Relaxed structures from a DFT study of SiCl adsorbed on Rh(100)

They can include metastable forms and reference structures, such as a clean host or a free molecule. Learned potentials proposed many of the starting structures, and made any amorphous part.

A slab (ClRh80Si), relaxed in rev-vdW-DF2 with the first 48 atoms held:
82
Lattice="10.7803 0 0 0 10.7803 0 0 0 25" pbc="T T F"
Rh 0 0 6
Rh 2.695 0 6
Rh 5.39 0 6
Rh 8.085 0 6
Rh 0 2.695 6
Rh 2.695 2.695 6
Rh 5.39 2.695 6
Rh 8.085 2.695 6
Rh 0 5.39 6
Rh 2.695 5.39 6
Rh 5.39 5.39 6
Rh 8.085 5.39 6
Rh 0 8.085 6
Rh 2.695 8.085 6
Rh 5.39 8.085 6
Rh 8.085 8.085 6
Rh 1.347 1.347 7.906
Rh 4.043 1.347 7.906
Rh 6.738 1.347 7.906
Rh 9.433 1.347 7.906
Rh 1.347 4.043 7.906
Rh 4.043 4.043 7.906
Rh 6.738 4.043 7.906
Rh 9.433 4.043 7.906
Rh 1.347 6.738 7.906
Rh 4.043 6.738 7.906
Rh 6.738 6.738 7.906
Rh 9.433 6.738 7.906
Rh 1.347 9.433 7.906
Rh 4.043 9.433 7.906
Rh 6.738 9.433 7.906
Rh 9.433 9.433 7.906
Rh 0 0 9.811
Rh 2.695 0 9.811
Rh 5.39 0 9.811
Rh 8.085 0 9.811
Rh 0 2.695 9.811
Rh 2.695 2.695 9.811
Rh 5.39 2.695 9.811
Rh 8.085 2.695 9.811
Rh 0 5.39 9.811
Rh 2.695 5.39 9.811
Rh 5.39 5.39 9.811
Rh 8.085 5.39 9.811
Rh 0 8.085 9.811
Rh 2.695 8.085 9.811
Rh 5.39 8.085 9.811
Rh 8.085 8.085 9.811
Rh 1.348 1.347 11.738
Rh 4.043 1.347 11.739
Rh 6.737 1.347 11.738
Rh 9.433 1.348 11.747
Rh 4.043 4.04 11.735
Rh 9.433 4.043 11.738
Rh 1.356 4.051 11.719
Rh 6.729 4.051 11.719
Rh 1.345 6.738 11.735
Rh 4.043 6.738 11.727
Rh 6.74 6.738 11.735
Rh 9.433 6.738 11.739
Rh 1.356 9.425 11.719
Rh 4.043 9.435 11.735
Rh 6.729 9.425 11.719
Rh 9.433 9.432 11.738
Rh 0.02 2.715 13.603
Rh 2.699 2.701 13.555
Rh 5.386 2.701 13.555
Rh 8.065 2.715 13.603
Rh 0.006 5.394 13.555
Rh 2.694 5.389 13.554
Rh 5.391 5.389 13.554
Rh 8.079 5.394 13.555
Rh 0.006 8.081 13.555
Rh 2.694 8.086 13.554
Rh 5.391 8.086 13.554
Rh 8.079 8.081 13.555
Rh 0.02 10.76 13.603
Rh 2.699 10.774 13.555
Rh 5.386 10.774 13.555
Rh 8.065 10.76 13.603
Si 9.433 1.348 14.988
Cl 9.433 1.353 17.052
